First-principles data

DFT (PBE) gives the (1 1 0) facet of InLiO (indium lithium oxide) (space group P4/mmm) (10.7 Å thick) a work function of 4.04 eV.
DFT (PBE) predicts that a (110)-oriented film of TaB (tantalum boride) (≈11 Å thick, Ta → Zr substitution at the outermost Ta sites) has a work function of 3.43 eV.
DFT (PBEsol) gives the (11-20) facet of AuInSn intermetallic (space group R-3m) (7.0 Å thick) a work function of 4.33 eV.
DFT (PBEsol) predicts that a (1 1 1)-oriented W surface (space group Im-3m) (6.4 Å thick) has a work function of 4.17 eV. Experiment gives it a work function of 4.38 eV (single crystal, (111) face, Richardson plot slope, thermionic emission).
LDA+SOC predicts that a two-dimensional crystal of MoReS2Se2 (space group Cm) (2 ML) (remark: doubtful) has a work function of 4.34 eV.
DFT (PBE) gives a (0001) film of Zn (about 7 Å thick, with Al for the outermost Zn) a work function of 3.68 eV.
DFT (PBEsol) gives a (11-20)-oriented WC-type TaN surface (4.4 Å thick) a work function of 4.21 eV. Measurements on TaN (phase not stated) find a work function of 4.3 eV (film, approximate, gate metal).
PBE+D3(BJ) gives a two-dimensional crystal of CuSnO2 (copper tin oxide) (space group P4mm) (1 layer thick) a work function of 5.09 eV.
WC predicts that the (11-20) facet of CoNi2Si6 (cobalt nickel silicide) (space group P-3m1) (3.8 Å thick) has a work function of 4.48 eV.
DFT (r2SCAN) predicts that the (11-20) facet of ScIn3C3 (scandium indium carbide) (space group P-6m2) (3.8 Å thick) has a work function of 4.11 eV.
DFT (PBE) predicts that the (1 1 0) facet of HfTaSi (hafnium tantalum silicide) (space group Fmmm) (6.7 Å thick) has a work function of 3.67 eV.
DFT (PBEsol) predicts that neutral antisite Te on the Sb sublattice (site 1 of 3) in a sheet of InSb3Te6 (simulation box of 20 atoms) (remark: doubtful) has a work function of 4.40 eV.
PBE+D3(BJ) predicts that a two-dimensional crystal of ordered W0.5Mo0.5Te2 (space group Pmn21) (2 ML) has a work function of 4.41 eV.
DFT (PBEsol) gives the (1 1 0) facet of ScTaB2 (scandium tantalum boride) (space group Pmn21) (8.4 Å thick) a work function of 3.82 eV.
DFT (PBE) gives a (0 0 1)-oriented rock-salt InN surface (space group Fm-3m) (9.3 Å thick) (remark: doubtful) a work function of 4.22 eV.
DFT (PBEsol) predicts that the (1 0 0) facet of TiNbO4 (titanium niobium oxide) (space group Cmmm) (13.2 Å thick) has a work function of 4.80 eV.